First-principles data

wurtzite AlN co-doped with Mg (25% of cation sites) and Si (25% of cation sites), fully relaxed, single Al24Mg12Si12N48 SQS, single domain by DFT-HSE06 (remark: the same calculation in r2SCAN+rVV10 missed its lab check) => piezoelectric tensor component d33 6.0 pm/V, piezoelectric tensor component d31 -2.4 pm/V, piezoelectric tensor component d15 -2.6 pm/V, d33,f of a substrate-clamped film along the c axis 4.43 pm/V
InGaZnO4 (amorphous, low density, 5.53 g/cm³), Zn atom (bonded to 3 O; to 4 O without the defect; 2.55 Å from the defect) at interstitial H (charge -1; as a hydroxyl; nearest metals Ga at 2.3 Å, Zn at 2.6 Å, In at 2.8 Å, In at 2.8 Å and Zn at 2.9 Å) by LAK on r2SCAN geometries (remark: such values missed their lab check; a learned potential made the glass; it may ionize in a larger cell; metals trap two of the electrons, and in HSE06 such forms are almost never as stable as charge +1; includes a lasting rearrangement of the glass; the sign means little, as η is near 1) => ⁶⁷Zn quadrupole coupling constant (C_Q) 44.9 MHz
gas-phase reaction SiCl(CH3)3 + Si(NH2)4 → Si(CH3)3(NHSi(NH2)3) + HCl, second reactant: a molecular model of an amino group; surface modeled: silicon nitride by PW6B95-D3(BJ)//ωB97X-D3(BJ) (remark: not checked against measurements) => H(TS) − ΣH(isolated starting reactants) at 298 K for step 1 of 2 on the singlet path 70.9 kJ/mol
reaction Mo((CH3)3CN)* → Mo* + (CH3)3CN* on Mo/Si-terminated tetragonal MoSi2(110) by rev-vdW-DF2 (remark: this method missed its lab check; the saddle is mainly another motion than the bond's breaking) => Ea from the adsorbed reactant 0.34 eV